Calculated properties

* Ta5Mo2 (101) [I4/mmm], t_film = 9.6 Å: PBEsol density of states within about 0.2 eV of the Fermi level 0.881 states/eV per atom